| formula | symmetry | system | theory | remark | result |
|---|---|---|---|---|---|
| Si2N2O in non-crystalline form | - | reaction Si-O + H2 → Si-H + H-O of one molecule with one Si-O bond, one bond chosen as representative, 1.6 Å long, coordination 3 O + 1 N at the attacked Si and 2 Si at the leaving O, angle at that O 145° | r2SCAN+rVV10 | barely checked against measurements; a learned potential made the glass; other bonds change too; probably about 0.2 eV too low, to judge by coupled cluster on molecules; the attacked bond doesn't fully break | ΔE‡ (relative to the separated gas molecule and glass) 2.92 eV; activation barrier ΔE‡ referenced to the molecule's most stable precursor state at the bond 3.00 eV |
| β-Ga2O3 | - | lithium atom occupying a gallium lattice site (Li(Ga)), tetrahedrally coordinated Ga site, charge state -2, free-carrier scattering neglected, defect concentration 1 × 10²⁰ cm⁻³ | r2SCAN + T-matrix and Boltzmann transport | this method missed its lab check on dopants that give free carriers; the defect's scattering is probably a little low; the change in the bonds probably reaches beyond the atoms calculated; the longest shear waves are probably too slow | average inverse relaxation time for phonon-defect scattering at 1 THz (force-constant change ΔK only) 0.33 ns⁻¹ |
| the gas-phase dissociation SeH(NH2) → SeH + NH2 | - | - | CCSD(T)//ωB97X-D3(BJ) | not checked against measurements | bond dissociation energy D_0 2.32 eV |
| Ru | P63/mmc | interstitial Cl, another low site, Cl next to 4 Ru, 1.50 Å from the nearest ideal Ru site | DFT (r2SCAN) | not checked against measurements; the small cell strains the interstitial, raising its energy | energy relative to the most stable r2SCAN site (Cl with 6 Ru neighbors) excluding zero-point energy 0.08 eV |
| gas-phase reaction BH2I → BHI + H | - | - | CCSD(T)//PBE0-D3(BJ) | not checked against measurements | bond dissociation enthalpy (BDE) at 298 K 431.7 kJ/mol |
| Na + Si system (two neutral atoms in free space) | - | lowest state found, referenced to the free atoms | scalar-relativistic ωB97M-V | not checked against measurements | interaction energy at a separation of 0.1 Å 11451.7 eV; interaction energy at a separation of 0.125 Å 8042.9 eV; interaction energy at a separation of 0.15 Å 5943.5 eV; interaction energy at a separation of 0.2 Å 3534.9 eV; interaction energy at a separation of 0.25 Å 2234.6 eV; interaction energy at a separation of 0.3 Å 1479.6 eV |
| gas-phase reaction Bi(OEt)3 + H2O → Bi(OH)(OEt)2 + EtOH | - | - | ωB97M(2)//PBE0-D3(BJ) | not checked against measurements; the barrier from the reactants' complex may be much higher | single-step enthalpy barrier at 298 K from separated reactants 17.3 kJ/mol |
| diamond cubic Si | Fd-3m | Cd on Si's site | DD-RSH-CAM | - | ZPL energy for hole capture by the -1 charge state 0.56 eV |